Simulation summary

Y$_2$CuAuAl$_6$ (P4mm) by PBEsol + spin-orbit coupling -> temperature coefficient of resistivity at 300 K 0.37 % per K, specific electrical resistance at 77 K 2.8 uOhm cm, electrical resistivity ρ at 300 K of a 8 nm wire oriented along the most favourable of the three axes 40 uOhm cm, current-weighted electron mean free path at 300 K 14 nm, Drude scattering time τ at 300 K 18 fs, κ$_e$ (Wiedemann–Franz, 300 K) 41 W/m-K
In4Te3 (Pnnm), electrons by r²SCAN + spin-orbit coupling (remark: The undoped crystal's own electrons and holes change the coefficient by 10 μV/K or more up to 10¹⁸ per cm³ at 600 K and up to 10¹⁹ at 900 K, and the second set's often at heavier doping and lower temperature too. Those values hang on the gap, and on giving electrons and holes the same relaxation time. r2SCAN usually makes a gap too narrow. HSE06 gives these bands a gap of 0.44 eV) -> S at carrier concentration 1e+18 cm⁻³ and T = 600 K -277 μV K⁻¹, S at carrier concentration 1e+19 cm⁻³ and T = 600 K -287 μV K⁻¹, S at carrier concentration 1e+20 cm⁻³ and T = 600 K -171 μV K⁻¹, S at carrier concentration 1e+21 cm⁻³ and T = 600 K -59 μV K⁻¹